| Compound | Space group | Case | Method | Mean distance to the nearest neighbour [Å] | Distance between the film's outermost nuclei [Å] | Shortest distance between two atoms [Å] |
|---|---|---|---|---|---|---|
| AlBN₂(11-20) surface | P3m1, no. 156 | 5.7 Å film | DFT-PBE | 1.589 | 5.019 | 1.440 |
| ordered In₀.₆Al₀.₄P₀.₈As₀.₂(11-20) surface | R3m, no. 160 | 4.0 Å film | DFT (LDA) | 2.376 | 2.934 | 2.286 |
| α-quartz GeO2 | P3221 | (0001) surface, 9.6 Å film | DFT-PBE | 1.757 | 7.153 | 1.748 |
| Al₂BeNi₃(010) surface | Cmmm, no. 65 | 12.0 Å film | DFT-PBE | 2.351 | 10.19 | 2.240 |
| AgNaO(110) surface | I4/mmm, no. 139 | 19.9 Å film | DFT-PBEsol | 2.136 | 17.71 | 2.031 |
| CoMnTiV(110) surface | P4mm, no. 99 | 4.1 Å film | DFT-PBE | 2.324 | 2.280 | 2.269 |
| NiCuAl2 | P4/mmm | (110) surface, 4.1 Å film | DFT-PBE | 2.488 | 2.189 | 2.457 |
| cubic AlPt₃(111) surface | - | 8.9 Å film | DFT-PBEsol | 2.684 | 6.652 | 2.653 |